Simulation summary

DFT (LDA) predicts that ScAgTe2 (R3m) has a theoretical smallest direct gap of 0.874 eV. DFT (PBEsol) gives SrMoF6 (I4/m) a lowest optical phonon at the zone centre (negative if imaginary) of 23.94 cm⁻¹. r2SCAN+SOC predicts that orthorhombic PtMo3Nb4 (No. 47) ((001) in-plane biaxial strain of +1.5%) has a volume of 16.9 Å³/atom. hybrid DFT (HSE06) gives monoclinic AlB3N3As (No. 6) a density of states within about 0.2 eV of the Fermi level of 0.104 states/eV per atom. hybrid DFT (HSE06) predicts that monoclinic ordered Ga0.25Al0.75As0.5P0.25Sb0.25 (No. 8) has a theoretical band gap of 1.22 eV. MACE-MPA-0 (machine-learned potential) predicts that Zr2Pt3Al (R-3m) has a volume of 17.2 Å³/atom. hybrid DFT (HSE06) predicts that TiAl3-type Pt3Ta has an elastic Debye temperature of 329.8 K. SevenNet-l3i5 (machine-learned potential) gives tetragonal PtGdMgGe2 (No. 119) (remark: without LO-TO splitting) a top optical phonon of 265 cm-1. DFT (r2SCAN) gives Zn4Te3Se (Amm2) a mean electron mass of 0.15 m_e. MACE-MPA-0+D3(BJ) (machine-learned potential) gives monoclinic Pb3Sr2BaS6 (No. 12) an energy of formation of -1.44 eV/atom. SevenNet-l3i5 (machine-learned potential) gives AgGaSeTe (I212121) a volume of 28.7 Å³/atom. MS2 predicts that tetragonal nickel germanide (No. 129) ((110) in-plane biaxial strain of -4.5%) has a density of states within about 0.2 eV of the Fermi level of 0.304 states/eV per atom and a mean Fermi velocity of 5.733 10⁵ m/s. DFT (PBEsol) gives orthorhombic InPdSb (No. 69) a density of 9.215 g/cm³, a mean distance to the nearest neighbour of 2.846 Å, a lattice constant a of 5.715 Å, a lattice constant b of 9.201 Å, a lattice constant c of 9.403 Å and a mean distance from the Pd site to its 10 nearest neighbours of 2.853 Å. DFT (PBEsol) predicts that SrLaAg2P2 (P-3m1) has a lowest optical phonon at the zone centre (negative if imaginary) of 88.01 cm⁻¹. DFT (LDA) gives rhombohedral Bi2BeCs4 (No. 166) a volume of 47.3 Å³/atom. DFT (r2SCAN) gives orthorhombic Li3Na3TePo2 (No. 44) a volume of 29.5 Å³/atom. DFT (PBEsol) gives HfS2 (Pnma) a volume of 17.2 Å³/atom. DFT (r2SCAN) gives tetragonal ordered Hf0.5Zr0.5TaGe (No. 107) a density of states within about 0.2 eV of the Fermi level of 0.400 states/eV per atom. BLYP predicts that Ni5Au (P4/mmm) has a net moment of 0.48 μB/atom. vdW-DF-C09 predicts that tetragonal ZnBa2O2ClBr (No. 107) has an energy of formation of -2.59 eV/atom. DFT (r2SCAN) gives tetragonal CrV7 (No. 139) ((001) in-plane biaxial strain of +3%) a strain normal to the (001) plane of -3.336 %. hybrid DFT (HSE06) predicts that TiNbAlC (P-3m1) (remark: doubtful: it includes the strain energy of another functional's geometry) has an energy of formation of -0.77 eV/atom. DFT (r2SCAN) predicts that tetragonal Ca2SrBaP2O (No. 107) (+1% uniaxial strain parallel to [001]) has an energy relative to the unstrained cell of 0.626 meV/atom and a uniaxial stress, positive in tension of 0.796 GPa. DFT (PBEsol) predicts that hexagonal TaZrP (No. 189) has a density of 10.16 g/cm³, a mean distance to the nearest neighbour of 2.615 Å, a lattice constant a of 6.990 Å, a lattice constant c of 3.512 Å and a mean distance from the Ta site to its 12 nearest neighbours of 2.877 Å. r2SCAN+rVV10 gives orthorhombic ordered Ti0.5Zr0.5TaN2 (No. 25) a volume of 10.6 Å³/atom. DFT (r2SCAN) predicts that tetragonal Fe7MnN2 (No. 139) has a density of states within about 0.4 eV of the Fermi level of 0.627 states/eV per atom, a spin polarisation near the Fermi level of -69.22 %, a highest zone-centre vibration of the computed cell of 728.9 cm⁻¹ and a largest spin moment on one atom of 3.103 μB. hybrid DFT (HSE06) gives tetragonal MoHfN (No. 129) an energy of formation of -1.21 eV/atom. DFT (PBEsol) predicts that monoclinic NiCuBa2O4 (No. 12) ((001) in-plane biaxial strain of -2%) (remark: without LO-TO splitting) has a top optical phonon of 574 cm-1. DFT (r2SCAN) gives InAl2GaAsP3 (Pm) a volume of 22.3 Å³/atom. rVV10 predicts that Ge2STeSe2 (Cm) (remark: without LO-TO splitting) has a top optical phonon of 357 cm-1. rMS-RPBEl predicts that hexagonal Al9Co2Sr (No. 191) has a density of states within about 0.4 eV of the Fermi level of 0.199 states/eV per atom. revM11 predicts that monoclinic zirconium trisulfide (No. 11) (-2% uniaxial strain parallel to [100]) has a theoretical smallest direct gap of 7.131 eV. In experiments on unstrained ZrS3 (ZrSe3 type, P21/m), the smallest direct gap is 2.57 eV (single crystal, E perpendicular to b, optical absorption).